step in which adsorbed Al(CH$_{3}$)$_{3}$Cl and adsorbed ScCl$_{2}$ react to give adsorbed Al(CH$_{3}$)$_{2}$Cl and adsorbed Sc(CH$_{3}$)Cl$_{2}$ on Al/Sc-terminated Al$_{3}$Sc(111) by rev-vdW-DF2 (remark: this method missed its lab check; an adsorbate has partly split; the saddle is only one stage's, and another may be higher; DFT didn't follow the whole path) => activation barrier from the separately adsorbed reactants 0.18 eV
elementary step SiCl$_{2}$F* + * → SiClF* + Cl* on Mo$_{3}$Si(110) with Si termination by RPBE//rev-vdW-DF2 => activation barrier from the adsorbed reactant 0.50 eV
a-Al$_{2}$O$_{3}$ (7.2 OH/nm²), reaction O-H* + GaMe3 → O-GaMe2* + CH4 (GaMe3 = trimethylgallium) at a full inhibitor layer of aniline (bound by aniline + OH* → C6H6N* + H2O; 4.5 per nm²), 1.11 nm² supercell, gas pressure 10 Pa by transition-state theory on ωB97M-V//r²SCAN+rVV10 (remark: not checked against measurements; one patch of a glass that a learned potential made; the slab has a lower form; with estimated vibrations) => Arrhenius activation energy of the reaction from the adsorbed state (250 °C) 1.26 eV, log10 of the rate constant of the reaction from the adsorbed state in s⁻¹ (250 °C) -3.6, log10 of the reverse rate constant in s⁻¹ (250 °C) 0.7, log10 of the reaction probability per collision (250 °C) -16.4
CrB-type AlHf by rev-vdW-DF2 => shortest Al-Al distance 2.628 Å, shortest Al-Hf distance 2.868 Å, shortest Hf-Hf distance 3.242 Å
amorphous sp²-bonded BN, one HF molecule, at one cell's bottleneck, in a ring of 9 B and 9 N atoms, centred 2.15 Å from the nearest atom of the undisturbed glass, closest contact H to N 1.45 Å by r²SCAN+rVV10 (remark: not checked against measurements; the glass is a bond-switching model; for the intact gas, which may also react with the glass) => barrier to permeation (highest point of the easiest path through the glass, relative to the free gas) 0.06 eV, barrier to diffusion (highest point of the easiest path through the glass, relative to the lowest site) 0.72 eV, zero-point correction to the barrier to permeation 0.07 eV
WCl$_{2}$ on W(110) by r²SCAN+rVV10//rev-vdW-DF2 (remark: the same calculation in rev-vdW-DF2 missed its lab check) => formation energy (against W(s), HCl(g) and H2(g)) -2.91 eV
unimolecular decomposition of GeH$_{2}$(CO)(g) to GeH(CO)(g) and H(g) by CCSD(T)//ωB97X-D3(BJ) (remark: not checked against measurements) => bond dissociation energy at 0 K 2.79 eV
I-covered NiAl(110) at a coverage of 13.0 I atoms/nm², starting from the clean surface, periodic surface cell, 0.92 nm² in area by r²SCAN+rVV10 (remark: a rebuilt layer, which a real surface needn't reach; from a provisional projection) => mean ICOHP of the intact back bonds to Ni before the modification (surface Al bonded to 1 I of the added atoms) -1.38 eV, mean ICOHP of the intact back bonds to Ni after the modification (surface Al bonded to 1 I of the added atoms) -1.48 eV
monoclinic Hf$_{0.5}$Zr$_{0.5}$O$_{2}$, space group P21/c, doped with lead (3.12% of cation sites) and containing 1.56% compensating oxygen vacancies, fully relaxed, single Zr$_{16}$Hf$_{15}$PbO$_{63}$ SQS by HSE (remark: not checked against measurements) => calculated band gap (counting any defect levels) 4.1 eV
α-silicon nitride in P31c, #159, C substitutional on N (CN), site 2a, first coordination shell 3 × Si, average site–Si distance 1.73 Å by DD-RSH-CAM (remark: this method missed its lab check on levels) => zero phonon line (electron capture at charge 0) 3.96 eV, relaxation energy (electron capture at charge 0) 0.90 eV, mean phonon energy (electron capture at charge 0) 95 meV, lower bound on the Huang Rhys factor (electron capture at charge 0) 9.5, classical barrier to nonradiative capture (electron capture at charge 0) 2.59 eV, emission peak if radiative (electron capture at charge 0) 3.06 eV
quartz (silica) in P3$_{2}$21, #154, Zr substitutional on Si (ZrSi), charge -1, spin 1/2, about C2 symmetry, nucleus: O with 1 Si at 1.58 Å and 1 Zr at 2.02 Å, 2.02 Å from the atom with the most spin, mean of 2 alike by HSE (remark: a lower, rearranged state exists) => principal ¹⁷O hyperfine value (smallest in size) 3.03 MHz, principal ¹⁷O hyperfine value (middle in size) 4.20 MHz, principal ¹⁷O hyperfine value (largest in size) -8.43 MHz, core-polarization part of the isotropic ¹⁷O hyperfine coupling 2.30 MHz
m-zirconia, As substitutional on O (AsO), most stable geometry for each charge state by HSE (remark: not checked against measurements) => relaxation volume (charge +1, Fermi level at the valence band top) 13.2 Å³, relaxation volume (charge +1, Fermi level at the conduction band bottom) 12.6 Å³, slope of the formation energy with tensile biaxial strain in the (001) plane (charge +1, Fermi level at the valence band top) -226 meV/%, slope of the formation energy with tensile strain under uniaxial stress along [100] (charge +1, Fermi level at the valence band top) -133 meV/%
Ru(0001) with an adatom, reaction Ru(CO)2* + CO(g) → Ru(CO)3* at the added Ru atom (originally bonded to 3 Ru), 1.57 nm² cell by RPBE//r²SCAN+rVV10 (remark: not checked against measurements; a state may be metastable; its electronic state is in doubt) => reaction energy of the ligand's uptake -1.37 eV
free-standing Hf$_{0.5}$Zr$_{0.5}$O$_{2}$ slab (parent phase: polar orthorhombic Pca21, orientation: (111), cation layers: 5), polar axis c, Hf and Zr in alternate planes, at +3% biaxial strain, with 1 × (OH⁻ added on the positive face and H⁺ added on the negative face) per 48 Å² cell by r²SCAN+rVV10 (remark: not checked against measurements; sensitive to the arrangement of H; the k-mesh can miss a band edge) => electron affinity (from the bulk band edge, polarization's positive face) 2.66 eV, electron affinity (from the bulk band edge, polarization's negative face) 1.73 eV
a-InGaZnO$_{4}$ at a low density of 5.24 g/cm³, Ga atom (neighbours O at 1.83, 1.84 and 1.86 Å; nearest metal Ga at 3.06 Å; 1.82 Å from the defect) with the most spin in its sphere at an O vacancy (charge +1; the missing O was bonded to 2 In and 1 Ga; nearest metals Ga at 1.8 Å, In at 2.3 Å, In at 2.4 Å, Ga at 3.2 Å and In at 3.4 Å) by LAK on r²SCAN geometries (remark: a learned potential made the glass; this form is never the stable one in HSE06) => net s spin on the atom (in its PAW sphere) 0.109 electrons, net p spin on the atom (in its PAW sphere) 0.100 electrons, net d spin on the atom (in its PAW sphere) 0.007 electrons
amorphous InGaZnO_x (In/Ga/Zn molar ratio 3/1/1), In atom (with a share of the trapped electrons; neighbours O at 2.24, 2.31, 2.34, 2.36 and 2.47 Å; nearest metal Zn at 3.04 Å; 3.02 Å from the defect) at interstitial H (charge -1; as a hydroxyl; nearest metals In at 2.7 Å, In at 2.7 Å, In at 3.0 Å, In at 3.3 Å and In at 3.5 Å) by LAK on r²SCAN geometries (remark: such values missed their lab check, which had only other elements; a learned potential made the glass; it may ionize in a larger cell; metals trap two of the electrons, and in HSE06 such forms are almost never as stable as charge +1) => quadrupole coupling C_Q of ¹¹⁵In -178 MHz, field-gradient asymmetry η 0.72